r2SCAN gives the (10-10) surface of Nb2CAs MAX phase (P63/mmc) a surface energy σ of 1.78 J/m2.